DFT results

optB88-vdW//r2SCAN+rVV10 run on hydroxylated monoclinic HfO2(-111), with 2.3 terminal OH and 2.3 bridging OH per nm², reaction HfCp(NMe2)3 → Hf(C5H5)(NMe2)2* + NMe2* (HfCp(NMe2)3 = (cyclopentadienyl)tris(dimethylamido)hafnium), 1.31 nm² cell (remark: not checked against measurements) finished: reaction energy (from the separated reactants to the adsorbed products, with the surface annealed) = -2.23 eV
optB88-vdW//r2SCAN+rVV10 run on bare Ru(0001), reaction Ru(tmm)(CO)3 → Ru(tmm)(CO)2* + CO* (Ru(tmm)(CO)3 = tricarbonyl(trimethylenemethane)ruthenium) at a full inhibitor layer of acetone (bound by acetone → C3H5O* + ½ H2; 4.4 per nm²), 1.57 nm² cell (remark: not checked against measurements; the inhibitors move aside, over an unknown barrier) finished: reaction energy (from the separated reactants to the adsorbed products) = -2.00 eV
rev-vdW-DF2//r2SCAN+rVV10 run on a-SiO₂ with an OH site density of 4.1 sites/nm², reaction O-H* + AlHMe2 → O-AlHMe* + CH4 (AlHMe2 = hydridodimethylaluminium), 1.45 nm² cell (remark: not checked against measurements; one patch of a glass that a learned potential made; the slab has a lower form) finished: reaction energy (from the separated reactants to the separated products) = -2.67 eV
rev-vdW-DF2//r2SCAN+rVV10 run on bare TiN(100), reaction [C7H8N]* + MoO2Cl2 → Cl* + [C7H8N]MoO2Cl at a full inhibitor layer of p-toluidine (bound by toluidine → C7H8N* + ½ H2; 5.6 per nm²), less one molecule per cell,, 1.78 nm² cell (remark: not checked against measurements) finished: reaction energy (from the separated reactants to the separated products) = -0.12 eV
optB88-vdW//r2SCAN+rVV10 run on Si(100)-(2×1), with one H on each dimer atom, carrying the product of Ru(PhEt)(Et-chd) → Ru(PhEt)* + Et-chd, reaction RuH(PhEt)* + H2 → RuH2(PhEt·H)*, 1.18 nm² cell (remark: not checked against measurements; the path runs on past a lower product; the precursor's own reaction is doubtful) finished: reaction energy (from the separated reactants to the adsorbed products) = 1.14 eV
rev-vdW-DF2//r2SCAN+rVV10 run on bare molybdenum(110), reaction Mo(CO)6 → Mo(CO)6* (between the inhibitors) at a full inhibitor layer of iodoethane (bound by EtI → C2H5* + I*; 2.6 per nm²), 1.54 nm² cell (remark: not checked against measurements; the inhibitors move aside, over an unknown barrier) finished: reaction energy (from the separated reactants to the adsorbed products) = -2.32 eV
rev-vdW-DF2//r2SCAN+rVV10 run on a-Al₂O₃ with an OH site density of 7.2 sites/nm², reaction O-H* + SiHCl3 → O-SiCl3* + H2, 1.11 nm² cell (remark: not checked against measurements; one patch of a glass that a learned potential made; other bonds change too; the slab has a lower form) finished: reaction energy (from the separated reactants to the adsorbed products) = -1.24 eV
r2SCAN+rVV10 run on bare TiSi₂(001) in the C54 phase, reaction Hf(NMe2)4 → C8H23HfN4* + H* (by C-H scission; Hf(NMe2)4 = tetrakis(dimethylamido)hafnium) at a full inhibitor layer of ethanol (bound by EtOH → C2H5O* + H*; 5.1 per nm²), less one molecule per cell,, 1.57 nm² cell (remark: not checked against measurements; a product has no bond to the surface, and might desorb; the inhibitors move aside, over an unknown barrier; the slab has a lower form) finished: reaction energy (from the separated reactants to the adsorbed products) = 0.93 eV
r2SCAN+rVV10 run on bare TaN(100), cubic phase, distorted, reaction MoO2Cl2 → MoO2Cl* + Cl* at a full inhibitor layer of bis(dimethylamino)dimethylsilane (bound by SiMe2(NMe2)2 → SiC4H12N* + C2H6N*; 1.3 per nm²), less one molecule per cell,, 1.54 nm² cell (remark: not checked against measurements; its electronic state is in doubt; other bonds change too; the ideal slab's distortion is peculiar to this cell) finished: reaction energy (from the separated reactants to the adsorbed products) = -7.46 eV
optB88-vdW//r2SCAN+rVV10 run on (2×1)-reconstructed Si₀.₅Ge₀.₅(100) with each dimer atom capped by one H, reaction Si-H* + GeCl4 → Si-GeCl3* + HCl, 1.22 nm² cell (remark: not checked against measurements; one random arrangement of the alloy; other bonds change too) finished: reaction energy (from the separated reactants to the adsorbed products) = -0.62 eV, reaction energy (from the separated reactants to the separated products) = -0.46 eV, desorption energy of the gaseous product = 0.16 eV
r2SCAN+rVV10 run on NiSi(010) without adsorbates, in the Pnma convention that takes b as the shortest axis, reaction C4H9S* → C4H9* + S* at a full inhibitor layer of butanethiol (bound by BuSH → C4H9S* + H*; 4.4 per nm²), 1.13 nm² cell (remark: this method missed its lab check on layers' densities and losses; the products may lie far above their lowest places; the slab has a lower form) finished: reaction energy (to the adsorbed products) = 0.13 eV
optB88-vdW//r2SCAN+rVV10 run on bare tungsten(110), reaction [C6H6N]* + MoCp2H2 → H* + [C6H6N]MoH(C5H5)2* (MoCp2H2 = bis(cyclopentadienyl)dihydridomolybdenum) at a full inhibitor layer of aniline (bound by aniline → C6H6N* + ½ H2; 2.7 per nm²), 1.48 nm² cell (remark: not checked against measurements) finished: reaction energy (from the separated reactants to the adsorbed products) = -0.44 eV